Q: What does optB88-vdW on rev-vdW-DF2 geometries give for an ordered monolayer of the thiol C12H23F3S (R-SH → RS* + H*, R = 12,12,12-trifluorododecyl, H* on a surface anion) on rutile SnO$_{2}$, clean (110) surface (2.33 molecules/nm², 1 per cell) (remark: this kind of calculation missed its lab check; sensitive to the slab's thickness; such changes were mostly too negative)?
A: The change in work function on coating (the step in the vacuum level, with no band bending) is -0.90 eV.

Q: What does BEEF-vdW on rev-vdW-DF2 geometries give for an ordered monolayer of the thiol C6HF5S (R-SH → RS* + ½ H2, R = pentafluorophenyl) on pristine Ir(111) (3.14 molecules/nm², 2 per cell) (remark: this kind of calculation missed its lab check; such changes were mostly too negative; a ring has leant over, and binds through its carbons)?
A: The change in work function on coating is -0.19 eV.

Task: estimate the BEEF-vdW on rev-vdW-DF2 geometries result for an ordered monolayer of the amine C12H27N (R-NH2 → RNH2*, R = dodecyl) on clean MgO(100) (4.55 molecules/nm², 2 per cell) (remark: this kind of calculation missed its lab check; such changes were mostly too negative).
Answer: change in work function on coating (the step in the vacuum level, with no band bending) -1.48 eV

Task: estimate the r²SCAN+rVV10 on rev-vdW-DF2 geometries result for an ordered monolayer of the alkyne C12H5F17 (R-C≡CH → RCC* + ½ H2, R = 1H,1H,2H,2H-perfluorodecyl) on bare Al(111) (2.9 molecules per nm², 1 per cell) (remark: this kind of calculation missed its lab check; such changes were mostly too negative; a thicker slab binds a little more weakly).
Answer: change in work function on coating 0.29 eV

Task: estimate the r²SCAN+rVV10 on rev-vdW-DF2 geometries result for an ordered monolayer of the thiol C10H5F17S (R-SH → RS* + ½ H2, R = 1H,1H,2H,2H-perfluorodecyl) on bare Rh(111) (3.22 molecules per nm², 2 per cell) (remark: this kind of calculation missed its lab check; such changes were mostly too negative).
Answer: change in work function on coating -0.06 eV

Q: What does r²SCAN+rVV10 on rev-vdW-DF2 geometries give for an ordered monolayer of the amine C18H39N (R-NH2 → RNH2*, R = octadecyl) on pristine Ti(0001) (4.49 molecules/nm², 1 per cell) (remark: this kind of calculation missed its lab check; r2SCAN+rVV10's magnetism here may be an artefact; such changes were mostly too negative; without spin, though the layer may be magnetic)?
A: The change in work function on coating is -2.95 eV.

Q: What does BEEF-vdW on rev-vdW-DF2 geometries give for an ordered monolayer of the carboxylic acid C7H6O2 (R-COOH → RCOO* + H*, R = phenyl, H* on a surface anion) on rutile TiO$_{2}$, clean (110) surface (3.49 molecules/nm², 2 per cell) (remark: this kind of calculation missed its lab check; sensitive to the slab's thickness; such changes were mostly too negative)?
A: The change in work function on coating (the step in the vacuum level, with no band bending) is -1.60 eV.

Task: estimate the optB88-vdW on rev-vdW-DF2 geometries result for an ordered monolayer of the phosphonic acid C10H6F17O3P (R-PO(OH)2 → RPO3H* + H*, R = 1H,1H,2H,2H-perfluorodecyl, H* on a surface anion) on bare tetragonal SrTiO3(001), TiO2-ended (2.2 molecules per nm², 2 per cell) (remark: this kind of calculation missed its lab check; such changes were mostly too negative).
Answer: change in work function on coating (the step in the vacuum level, with no band bending) -0.01 eV

Task: estimate the optB88-vdW on rev-vdW-DF2 geometries result for an ordered monolayer of the sulfonic acid C6H6O3S (R-SO3H → RSO3* + ½ H2, R = phenyl) on clean RuAl(110) (3.19 molecules/nm², 2 per cell) (remark: this kind of calculation missed its lab check; r2SCAN+rVV10's magnetism here may be an artefact; such changes were mostly too negative; noisy by about 0.05 eV; a ring has leant over, and binds through its carbons).
Answer: change in work function on coating -1.37 eV

Q: What does r²SCAN+rVV10 on rev-vdW-DF2 geometries give for an ordered monolayer of the amine C4H11N (R-NH2 → RNH2*, R = butyl) on pristine tetragonal W$_{2}$N (001), isostructural with β-Mo$_{2}$N (3.64 molecules/nm², 2 per cell) (remark: this kind of calculation missed its lab check; such changes were mostly too negative)?
A: The change in work function on coating is -2.02 eV.

Q: What does BEEF-vdW on rev-vdW-DF2 geometries give for an ordered monolayer of the phosphonic acid C6H7O3P (R-PO(OH)2 → RPO3H* + ½ H2, R = phenyl) on bare Ta(110) (3.72 molecules per nm², 2 per cell) (remark: this kind of calculation missed its lab check; such changes were mostly too negative; a ring has leant over, and binds through its carbons)?
A: The change in work function on coating is -0.88 eV.

Q: What does optB88-vdW on rev-vdW-DF2 geometries give for an ordered monolayer of the sulfonic acid C4H10O3S (R-SO3H → RSO3* + H*, R = butyl, H* on a surface anion) on clean AlN(10$\bar{1}$0) (3.24 molecules/nm², 1 per cell) (remark: this kind of calculation missed its lab check; such changes were mostly too negative)?
A: The change in work function on coating (the step in the vacuum level, with no band bending) is -0.71 eV.

Task: estimate the BEEF-vdW on rev-vdW-DF2 geometries result for an ordered monolayer of the sulfonic acid C8H18O3S (R-SO3H → RSO3* + H*, R = octyl, H* on a surface anion) on clean (1$\bar{1}$02) facet of α-phase Al$_{2}$O$_{3}$ (2.74 molecules/nm², 2 per cell) (remark: this kind of calculation missed its lab check; such changes were mostly too negative).
Answer: change in work function on coating (the step in the vacuum level, with no band bending) -0.19 eV

Task: estimate the optB88-vdW on rev-vdW-DF2 geometries result for an ordered monolayer of the carboxylic acid C13H10O2 (R-COOH → RCOO* + ½ H2, R = biphenyl-4-yl) on pristine Pt(111) (3.75 molecules/nm², 1 per cell) (remark: this kind of calculation missed its lab check; such changes were mostly too negative; noisy by about 0.05 eV).
Answer: change in work function on coating -1.94 eV

Task: estimate the rev-vdW-DF2 result for an ordered monolayer of the amine C6H7N (R-NH2 → RNH2*, R = phenyl) on pristine Ni(111) (3.85 molecules/nm², 2 per cell) (remark: this kind of calculation missed its lab check; such changes were mostly too negative).
Answer: change in work function on coating -2.22 eV

Q: What does r²SCAN+rVV10 on rev-vdW-DF2 geometries give for an ordered monolayer of the thiol C18H38S (R-SH → RS* + ½ H2, R = octadecyl) on bare Ru(0001) (3.97 molecules per nm², 1 per cell) (remark: this kind of calculation missed its lab check; such changes were mostly too negative)?
A: The change in work function on coating is -1.53 eV.

Q: What does r²SCAN+rVV10 on rev-vdW-DF2 geometries give for an ordered monolayer of the phosphonic acid C6H7O3P (R-PO(OH)2 → RPO3* + H2, R = phenyl) on bare Ag(111) (3.47 molecules per nm², 1 per cell) (remark: this kind of calculation missed its lab check; such changes were mostly too negative)?
A: The change in work function on coating is 0.13 eV.